- H at the bcc Mo Σ9 (114)[11̄0] symmetric tilt GB, lowest-energy interstitial site, one solute atom per 0.84 nm²: DFT-r2SCAN (remark: this method missed its lab check) impurity segregation energy, bulk Mo interstitial site as zero (negative = exothermic segregation) -0.89 eV